Computed values

formula	space group	theory	result	expt.
Heusler AlVMn<sub>2</sub>	-	DFT-PBE	maximum magnetic moment on an individual atom 1.39 Bohr magnetons; magnetization 0.47 T; magnitude of the spin polarisation P at the Fermi energy 97 %	ordered moment = 1.5 μB (L21, for Mn, 298 K, neutron powder diffraction), saturation moment per atom = 0.5 μB (L2_1 Heusler)
alpha-BaZn2As2	Pnma	HSEsol	theoretical minimum direct band gap 0.68 eV; calculated density 6.16 g/cc; energy relative to competing phases -116 meV atom⁻¹	-
Ga<sub>3</sub>Pt<sub>2</sub>	P-3m1, No. 164	DFT-r2SCAN	heat of formation -0.6 eV atom⁻¹	-
cubic manganese iron indium hydride MnFe6InH2	Fm-3m, cubic	DFT-r2SCAN	heat of formation 0.1 eV atom⁻¹	-